{"formula": "SiO₂(101) (α-cristobalite, NH₂ coverage 4.9 nm⁻²)", "case": "reaction N-H* + HfCp(NMe2)3 → N-Hf(C5H5)(NMe2)2* + HNMe2 (HfCp(NMe2)3 = (cyclopentadienyl)tris(dimethylamido)hafnium), A = 1.63 nm², P = 10 Pa", "xc": "transition-state theory on ωB97M-V//r2SCAN+rVV10", "remark": "r2SCAN+rVV10 missed its lab check on sticking probabilities; the slab has a lower form; the surface is metastable, as it has a lower form", "Arrhenius activation energy at 250 °C, relative to the adsorbed state [eV]": 0.52, "common logarithm of the forward reaction rate coefficient (per second, from the adsorbed state) at 250 °C": 5.8, "common logarithm of the rate coefficient for the reverse process (per second) at 250 °C": 7.9, "log10 of the reactive sticking coefficient at 250 °C": -4.7}
{"formula": "Ru(0001), with a quarter layer of O in hcp hollows (2×2)", "case": "reaction [C6H6N]* + MoCl5 → Cl* + [C6H6N]MoCl4* at a full inhibitor layer of aniline (bound by aniline → C6H6N* + ½ H2; 4.0 per nm²), 1.76 nm² cell", "xc": "r2SCAN+rVV10", "remark": "not checked against measurements; an unconfirmed saddle; the adsorbed precursor is ionized, so this holds only at about one per cell", "reaction barrier from the adsorbed state [eV]": 2.26}
{"formula": "bare Cu(111) surface", "case": "reaction Ru(tmm)(CO)3 → C7H5O3Ru* + H* (by C-H scission; Ru(tmm)(CO)3 = tricarbonyl(trimethylenemethane)ruthenium), A = 0.88 nm², P = 10 Pa", "xc": "transition-state theory on r2SCAN+rVV10", "remark": "this method missed its lab check on sticking probabilities; a lower, reacted state exists; assumes that the H is carried off", "log10(r_net / s⁻¹) per site at 150 °C, competing reactions neglected": 1.8, "log10(r_net / s⁻¹) per site at 250 °C, competing reactions neglected": 1.4, "log10(r_net / s⁻¹) per site at 350 °C, competing reactions neglected": 1.1, "log10(r_net / s⁻¹) per site at 450 °C, competing reactions neglected": 0.9}
{"formula": "a-HfO₂ slab with 6.7 surface OH per nm²", "case": "dimethylbis(methylcyclopentadienyl)hafnium adsorbed on a full inhibitor layer of acetylacetone (enol) (bound by Hacac + OH* → C5H7O2* + H2O; 3.3 per nm²), less one molecule per cell,, in-plane cell area 1.19 nm²", "xc": "transition-state theory on HSE06-D3(BJ)//r2SCAN+rVV10", "remark": "not checked against measurements; one patch of a glass that a learned potential made; with estimated vibrations", "activation energy for molecular desorption from the Arrhenius equation at 250 °C [eV]": 0.68, "log10(k_des/s⁻¹) for molecular desorption at 150 °C": 10.2, "log10(k_des/s⁻¹) for molecular desorption at 250 °C": 11.8, "log10(k_des/s⁻¹) for molecular desorption at 350 °C": 12.8}
{"formula": "β-Si3N4(0001) with 6.0 OH and 6.0 NH per nm², carrying the product of O-H* + Mo(PhEt)2 → O-Mo(PhEt)(PhEt·H)*", "case": "reaction Mo(PhEt)(PhEt·H)* + H2 → MoH(PhEt)(PhEt·H)* + H* (with that H on an atom that held the fragment), in-plane cell area 1.50 nm²", "xc": "r2SCAN+rVV10", "remark": "not checked against measurements; a product has no bond to the surface, and might desorb; other bonds change too; the reference surface relaxed to a lower form; the slab has a lower form; the surface rearranged as it relaxed", "ΔE, separated reactants → adsorbed products [eV]": -0.55}
{"formula": "amorphous MoO₃ with 4.1 OH/nm² (model of the native oxide on Mo)", "case": "reaction O-H* + Mo(PhEt)2 → O-Mo(PhEt)(PhEt·H)* (Mo(PhEt)2 = bis(ethylbenzene)molybdenum), in-plane cell area 1.46 nm²", "xc": "HSE06-D3(BJ)//r2SCAN+rVV10", "remark": "r2SCAN+rVV10 missed its lab check on barriers; a higher saddle may lie on the way; a lower path may exist; one patch of a glass that a learned potential made; other bonds change too", "reaction barrier from the adsorbed state [eV]": 1.59, "transition-state energy relative to the separated reactants [eV]": -0.94}
{"formula": "a-Al₂O₃ slab with 7.2 surface OH per nm²", "case": "reaction [C2H5O]* + Mo(NtBu)2(NMe2)2 → NMe2* + [C2H5O]Mo(NtBu)2(NMe2) (Mo(NtBu)2(NMe2)2 = bis(tert-butylimido)bis(dimethylamido)molybdenum) at a full inhibitor layer of ethanol (bound by EtOH + OH* → C2H5O* + H2O; 5.4 per nm²), less one molecule per cell,, A = 1.11 nm², P = 10 Pa", "xc": "transition-state theory on rev-vdW-DF2//r2SCAN+rVV10", "remark": "not checked against measurements; crowded by its periodic images; from a constrained structure, not a true saddle; in the adsorbed product the ligand only bridges to the surface; one patch of a glass that a learned potential made; the constraint may raise the top; the slab has a lower form; with estimated vibrations", "log10(r_net / s⁻¹) per site at 150 °C, competing reactions neglected": -19.0, "log10(r_net / s⁻¹) per site at 250 °C, competing reactions neglected": -16.5, "log10(r_net / s⁻¹) per site at 350 °C, competing reactions neglected": -14.7}
{"formula": "bare β-Mo2N(001)", "case": "reaction SiMe3(NMe2) → C5H14NSi* + H* (by C-H scission, on the surface's metal atoms; SiMe3(NMe2) = (dimethylamino)trimethylsilane), in-plane cell area 1.44 nm²", "xc": "rev-vdW-DF2//r2SCAN+rVV10", "remark": "not checked against measurements; its electronic state is in doubt; r2SCAN+rVV10's magnetism here may be an artefact; the slab has a lower form", "ΔE, separated reactants → adsorbed products [eV]": -1.79}